Calculated properties

Hf4RuZn3 (space group #123), (110) surface plane, 11.5 Å thick film
functional: PET-OMAD-S (machine-learned potential)
γ_surf: 1.85 J m⁻²

B2 CoSi
functional: r²SCAN
DOS near E_F (about ±0.4 eV): 0.522 states/eV per atom
spin polarisation near the Fermi level: -64.04 %
highest spin magnetic moment among all atomic sites: 0.920 Bohr magnetons

BaRu2O6 (space group Pbam), (100) surface, 6.0 Å film
functional: r²SCAN+D3(BJ)-ATM
DOS near E_F (about ±0.2 eV): 0.502 states/eV per atom

Pd2CoNiSb8 (space group #2)
functional: DFT-LDA
remark: doubtful: it includes the strain energy of another functional's geometry
enthalpy of mixing ΔH_mix from the P21/c end members PdNiSb4 and PdCoSb4: -0.950 meV per atom

Ta4In (space group #12), (100) surface plane, 20.3 Å thick film
functional: MVS
calculated energy gap: 0.00 eV

CaCdZnNAs (space group P21/m)
functional: r²SCAN
formation enthalpy: -0.52 eV per atom

RuIr5 (space group Cmmm), neutral Ir vacancy (site 1 of 3), 36-atom cell, Ru-rich
functional: GGA-PBEsol
remark: doubtful
E_form: 2.77 eV

La2Pd3TiGe4 (space group #115), V_Pd (q = 0) (4-fold site), simulation box of 30 atoms
functional: r²SCAN
average outward breathing displacement of the defect's nearest neighbours: 0.012 Å
largest atomic shift in the host crystal: 0.027 Å

Ti3Ge (space group Cmcm)
functional: r²SCAN
volume per atom: 16.0 Å3/atom

CaZnO2 (space group P3121), Ag substituting for Zn, 1 in 9
functional: GW (G0W0 from r²SCAN)
calculated max. energy gap near E_F: 1.799 eV
calculated E_gap (HOMO-LUMO): 1.571 eV

YScInN3 (space group #59)
functional: HISS
remark: doubtful
directional harmonic mean hole mass ⟨1/m_h*⟩⁻¹: 0.600 m_0

Nb5Cr4Al (space group #123)
functional: HISS
calculated energy gap: 0.00 eV

Cs2TaBr6 (space group #225), (110) surface plane, 11.3 Å thick film
functional: HSE
remark: doubtful: it includes the strain energy of another functional's geometry
γ_surf: 0.05 J m⁻²

Ta3NbN4O4 (space group #5)
functional: r²SCAN
density: 7.952 g/cm^3
mean nearest-neighbor separation: 1.949 Å
a: 5.537 Å
unit cell dimension b: 10.30 Å
lattice parameter c: 5.537 Å
angle β between the conventional lattice vectors a and c: 90.19 °

MgCoAs (space group #62), Zn_Mg, sublattice concentration 1/8
functional: HSE
DOS near E_F (about ±0.4 eV): 0.196 states/eV per atom
spin polarisation near the Fermi level: 43.73 %
total spin magnetic moment of the cell: 10.01 Bohr magnetons
highest spin magnetic moment among all atomic sites: 1.530 Bohr magnetons

CaAuAl (space group P4/nmm), (100) surface, 19.3 Å film
functional: HSE
calculated energy gap: 0.00 eV

CsKS (space group P4/nmm), neutral O interstitial, 24-atom cell
functional: r²SCAN
largest atomic shift in the host crystal: 0.184 Å

Ti4TaAl5 (space group #10), V_Al (q = 0) (site 1 of 3), simulation box of 30 atoms
functional: r²SCAN
DOS near E_F (about ±0.4 eV): 0.760 states/eV per atom

K2PbSnAs2 (space group #156), V_K (q = 0) (3-fold site), simulation box of 24 atoms
functional: DD-r²SCANH
remark: doubtful: the moment doesn't fit the electron count, so bands are partly filled on this k-mesh
calculated max. energy gap near E_F: 0.474 eV
calculated E_gap (HOMO-LUMO): 0.000 eV
total spin magnetic moment of the cell: 0.501 Bohr magnetons
highest spin magnetic moment among all atomic sites: 0.037 Bohr magnetons

PbFe2P4O14 (space group #2), V_O (q = 0) (site 5 of 7), 42-atom supercell, elemental reference states
functional: HSE
remark: not the ground state
E_form: 4.32 eV

ZrTiSn2Se8 (space group #156), Pb_Sn (site 2 of 2), sublattice concentration 1/6
functional: SCAN+rVV10
remark: doubtful: it includes the strain energy of another functional's geometry
substitution energy: 1.13 eV

LaY4Se5 (space group R-3m), (11-20) surface, 4.0 Å film
functional: HSE
remark: doubtful: it includes the strain energy of another functional's geometry
γ_surf: 0.88 J m⁻²

perovskite CaPbO3, (001) surface plane, 11.3 Å thick film
functional: PBEsol+D3(BJ)
electron affinity: 5.33 eV

Mn2Fe4Co (space group R3m), (11-20) surface, 4.9 Å film
functional: r²SCAN
mean nearest-neighbor separation: 2.465 Å
film thickness measured between the outermost atomic centers: 4.298 Å
shortest interatomic distance: 2.353 Å